formula, symmetry, system, functional, result
K2Pb2Ge2O7, P-3, mobile holes (h⁺), HSE06 + SOC, highest power factor normalised by the relaxation time at 300 K 11 ×10¹⁰ W/(m K² s); highest power factor normalised by the relaxation time at 600 K 18 ×10¹⁰ W/(m K² s); highest power factor normalised by the relaxation time at 900 K 21 ×10¹⁰ W/(m K² s)
Cs2KRh(CN)6, P21/c, -, r2SCAN, square root of the per-axis mean-square displacement (MSD) of Cs at 298 K 0.214 Å; square root of the per-axis mean-square displacement (MSD) of K at 298 K 0.174 Å; square root of the per-axis mean-square displacement (MSD) of Rh at 298 K 0.151 Å; square root of the per-axis mean-square displacement (MSD) of C at 298 K 0.179 Å; square root of the per-axis mean-square displacement (MSD) of N at 298 K 0.231 Å